compound & system & functional & remark & C_Q (e²qQ/h) of ¹¹⁵In [MHz] & asymmetry parameter η of the electric field gradient tensor \\
\hline
amorphous InGaZnO4 (cooled at 270 K/ps) & In atom (bonded to 6 O; to 5 O without the defect; 2.71 Å from the defect) at interstitial H (charge -1; as a hydroxyl; nearest metals Zn at 2.6 Å, In at 2.6 Å, In at 2.7 Å, Ga at 3.0 Å and In at 3.4 Å) & DFT (r2SCAN) & such values missed their lab check, which had only other elements; a learned potential made the glass; metals trap two of the electrons, and in HSE06 such forms are almost never as stable as charge +1 & 247 & 0.86 \\